{"compound": "methylated amorphous SiO2 (a model of SiOCH), with 2.8 Si-CH3 and 1.4 OH per nm²", "system": "tris(dimethylamino)(methyl)silane adsorbed, 1.45 nm² cell", "method": "optB88-vdW//r²SCAN+rVV10", "remark": "not checked against measurements; one patch of a glass that a learned potential made; the slab may have a lower form", "molecular adsorption energy (negative if bound) [eV]": -1.08}
{"compound": "amorphous Si3N4 film surface with NH2 and NH site densities of 4.3 and 4.3 nm⁻², respectively", "system": "MoO2Cl2 adsorbed on a full inhibitor layer of acetic acid (bound by AcOH + NH2* → C2H3O2* + NH3; 4.3 per nm²), cell footprint 1.16 nm²", "method": "rev-vdW-DF2//r²SCAN+rVV10", "remark": "not checked against measurements; one patch of a glass that a learned potential made; the slab has a lower form", "molecular adsorption energy (negative if bound) [eV]": -0.78}